{"formula": "an As vacancy with added 2 H near the interface of Al2O3 on As-terminated In0.5Ga0.5As(001)", "case": "1.1 Å into the In0.5Ga0.5As from interface 1, the upper As-terminated (001) face of In0.5Ga0.5As against Al2O3", "xc": "r²SCAN", "remark": "one site in one model; not checked against measurements", "binding energy (positive if bound) relative to 2 separate atoms of interstitial H 9.1 Å into the In0.5Ga0.5As (Fermi level at the VBM of In0.5Ga0.5As) [eV]": 2.07, "binding energy (positive if bound) relative to 2 separate atoms of interstitial H 9.1 Å into the In0.5Ga0.5As (Fermi level at mid-gap of In0.5Ga0.5As) [eV]": 2.27, "binding energy (positive if bound) relative to 2 separate atoms of interstitial H 9.1 Å into the In0.5Ga0.5As (Fermi level at the CBM of In0.5Ga0.5As) [eV]": 2.46}